MS2 predicts that trigonal MgSr2Te3 (space group P-3m1) (P3m1 chemical order, 33% hetero-pairs) (remark: doubtful: it includes the strain energy of another functional's geometry) has a ΔE relative to the P-3m1 ordered structure (33% unlike pairs) of 0.002 meV per atom. DFT (PBEsol) predicts that orthorhombic Al3TaTi2 (space group Cmmm) (under uniaxial strain of -2.4% in the [100] direction) has a 589 nm reflectivity of 51.97 %, an optical constant n at 589 nm of 3.135, an imaginary part of the refractive index at 589 nm of 3.002, an optical constant n at 193 nm of 1.950 and an imaginary part of the refractive index at 193 nm of 2.787. mBEEF predicts that In2Ga3N4Sb (space group R3m) has a theoretical electronic band gap of 0.00 eV. DFT (PBEsol) predicts that orthorhombic AgCuBa4Si6 (space group Fmm2) has an E_form of -0.48 eV per atom. DFT (r2SCAN) gives monoclinic SnInAg2 (space group P2_1/m) a V/N of 21.8 A^3/atom. rev-vdW-DF2 gives PbSnO2Br2 (space group P4mm) a theoretical electronic band gap of 0.00 eV. DFT (r2SCAN) gives Y3CuSe6 (space group P-1) a density of states N(E) averaged over approximately E_F ± 0.2 eV of 0.166 states/eV per atom, a G_VRH of 22.46 GPa, a Hill-averaged Young's modulus of 59.24 GPa, a Voigt-Reuss-Hill Poisson ratio ν_VRH of 0.319, a longitudinal sound speed in the polycrystalline material of 4.002 km/s and a shear sound speed (polycrystalline) of 2.063 km/s. HSE06+D3 predicts that monoclinic C6Br4O6Ru2 (space group C2/m) (P = 2 GPa) has a V/N of 17.8 A^3/atom. DFT (r2SCAN) predicts that In2B2NAs3 (space group Amm2) has a density of 5.644 g/cm3, a mean nearest-neighbour distance of 2.045 Å, an a of 2.724 Å, a cell length b of 7.453 Å, a cell parameter along the c axis of 14.20 Å and a mean radius of the first coordination shell around the indium site of 2.498 Å. DFT (PBEsol) gives rhombohedral Al7As3P4 (space group R3m) a directionally averaged hole effective mass (harmonic mean) of 0.376 mₑ. DFT (PBEsol) gives tetragonal AgAu5Sb (space group P4/mmm) (biaxial ε_∥ = -1.5%, (100) plane) a V/N of 19.0 A^3/atom. hybrid DFT (HSE06) gives body-centered cubic vanadium metal (under uniaxial strain of +1.5% in the [111] direction) a density of states N(E) averaged over approximately E_F ± 0.2 eV of 1.304 states/eV per atom, an average Fermi velocity of 5.252 10⁵ m/s, a strain energy of -1.027 meV per atom and a uniaxial stress σ (positive in tension) of -0.744 GPa.